DFT results

Calculations on the reaction EtOH → OEt* + H* (by O-H scission, opening one of the surface's Si-O bonds; EtOH = ethanol) on OH-terminated amorphous SiO2 (4.1 OH nm⁻²) (in-plane cell area 1.45 nm²) with HSE06-D3(BJ)//r2SCAN+rVV10 (remark: r2SCAN+rVV10 missed its lab check on barriers; a lower path may exist; one patch of a glass that a learned potential made; the slab has a lower form) yield an ETS − EIS, with the adsorbed state as initial state (IS) of 1.46 eV and an apparent barrier (transition state vs. separated reactants) of 0.45 eV.
With r2SCAN+rVV10, we obtain for the reaction GeH2(g) → GeH2* (addition to dangling bonds; the Ge atom bridges the two sites) at the two atoms of one dimer (bare Si and bare Si) on otherwise H-covered Si(001)-2×1 (2.36 nm² cell) (remark: this method missed its lab check on barriers; no saddle was found; the barrier from the intact adsorbed state is unknown) an activation energy relative to the initial point of the path of 0.00 eV.